Computed values

DFT (PBE) predicts that the point defect V(Se)^{0} in Cd4Se3S (P-43m, cubic) (32-atom cell) has a mean outward displacement of first-shell atoms from the defect site of -0.146 Å and a largest displacement of a host atom of 0.746 Å.

DFT (PBEsol) predicts that the point defect Co(Al)^{0} (14-fold site) in intermetallic RuCo3Al4 (P4/mmm, tetragonal) (32-atom cell) has a mean outward displacement of first-shell atoms from the defect site of -0.015 Å and a largest displacement of a host atom of 0.044 Å.

DFT (PBEsol) gives the point defect Zn(Al)^{0} in Al3GaCdZnO8 (R3m, rhombohedral) (28-atom cell) a mean outward displacement of first-shell atoms from the defect site of 0.104 Å and a largest displacement of a host atom of 0.130 Å.

DFT (PBEsol) predicts that the point defect V(O)^{0} (4-fold site) in post-perovskite MgGeO3 (Cmcm, orthorhombic) (30-atom cell) has a mean outward displacement of first-shell atoms from the defect site of 0.001 Å and a largest displacement of a host atom of 0.348 Å.

DFT (PBE) gives the point defect V(Co)^{0} in intermetallic FeCoPtNi (P4/mmm, tetragonal) (32-atom cell) a mean outward displacement of first-shell atoms from the defect site of -0.021 Å and a largest displacement of a host atom of 0.061 Å.

DFT (PBEsol) gives a neutral Ti vacancy in HfTiO4 (P21/m) (24-atom cell) a mean outward displacement of first-shell atoms from the defect site of 0.199 Å and a largest displacement of a host atom of 1.154 Å.

DFT (PBEsol) gives a neutral N vacancy (site 1 of 6) in GaAl5N6 (P3m1) (48-atom cell) a mean outward displacement of first-shell atoms from the defect site of -0.012 Å and a largest displacement of a host atom of 0.045 Å.

DFT (PBEsol) predicts that the point defect V(Mg)^{0} in magnesium zinc oxide MgZnO2 (P-4m2, tetragonal) (32-atom cell) has a mean outward displacement of first-shell atoms from the defect site of 0.205 Å and a largest displacement of a host atom of 0.212 Å.

DFT (PBE) gives the point defect V(P)^{0} (site 6 of 6) in indium gallium aluminum phosphide InGa3Al2P6 (P1, triclinic) (24-atom cell) a mean outward displacement of first-shell atoms from the defect site of -0.070 Å and a largest displacement of a host atom of 0.229 Å.

DFT (PBE) predicts that the point defect V(Si)^{0} (site 4 of 7) in Ge5Si7 (P3m1, trigonal) (48-atom cell) has a mean outward displacement of first-shell atoms from the defect site of -0.099 Å and a largest displacement of a host atom of 0.442 Å.

DFT (PBE) predicts that the point defect S(Se)^{0} (site 2 of 2) in Zn2SSe (P3m1, trigonal) (32-atom cell) has a mean outward displacement of first-shell atoms from the defect site of -0.080 Å and a largest displacement of a host atom of 0.093 Å.

DFT (PBE) gives the point defect V(Ga)^{0} (8-fold site) in intermetallic Li4PtPdGa2 (R3m, rhombohedral) (32-atom cell) a mean outward displacement of first-shell atoms from the defect site of -0.179 Å and a largest displacement of a host atom of 0.706 Å.

DFT (PBEsol) gives the point defect Co(Al)^{0} in B2 AlCo (Pm-3m, cubic) (32-atom cell) a mean outward displacement of first-shell atoms from the defect site of -0.011 Å and a largest displacement of a host atom of 0.025 Å.

DFT (PBEsol) gives a neutral Co-on-Cr antisite (next to 1 Co and 3 Ni) in Cr2CoNiSb2 (R3m) (24-atom cell) a mean outward displacement of first-shell atoms from the defect site of -0.052 Å and a largest displacement of a host atom of 0.062 Å.

DFT (PBE) gives the point defect Al(As)^{0} in Al2PAs (R3m, rhombohedral) (under +1.2% of biaxial strain in the (0001) plane ({111} on the underlying cubic axes), 28-atom cell) a mean outward displacement of first-shell atoms from the defect site of 0.096 Å and a largest displacement of a host atom of 0.111 Å.

DFT (PBE) gives the point defect W(Al)^{0} (site 2 of 5) in intermetallic WMoAl10 (P312, trigonal) (36-atom cell) a mean outward displacement of first-shell atoms from the defect site of 0.004 Å and a largest displacement of a host atom of 0.047 Å.